Calculations on SrEuTe2 [R-3m] with r2SCAN+rVV10 yield a calculated band gap E_g of 0.00 eV.

With r2SCAN, we obtain for MgInF5 [No. 15] an electron DOS effective mass of 0.58 mₑ, an effective density of states for electrons at room temperature of 1.1e+19 cm^-3, an energy separation between the two lowest conduction bands of 2.45 eV, a hole effective mass of 6.3 mₑ, a hole density-of-states effective mass of 7.9 mₑ and an effective valence band density of states (300 K) of 5.6e+20 cm^-3.

Calculations on CaAu4Zn [Cmcm] with r2SCAN yield a Drude plasma energy ħΩ_p of 5.69 eV, a v_F,rms of 8.58 ×10⁵ m/s, a ρ·λ of 13.8 ×10⁻¹⁶ Ω m², a ħω_p,min of 5.34 eV, a max. plasma freq. of 6.09 eV and a ρ × λ (best axis) of 12.2 ×10⁻¹⁶ Ω m².

With r2SCAN+rVV10, we obtain for C12H26Cl2N2O2 [P-1] an electron effective mass at 18° from the a axis of 0.92 mₑ, an electron m* at 9° relative to [110] of 1.4 mₑ and an electron effective mass perpendicular to the ab plane of 47 mₑ.